First-principles data

Compound & Symmetry & System & Method & EA [eV] \\
\hline
LaLuY2O6 & Cm & (010) surface, 5.5 Å film & DFT (r2SCAN) & 1.3 \\
CaTi2O5 & Pmmn & (010) surface, 17.6 Å film & HSEsol & 3.4 \\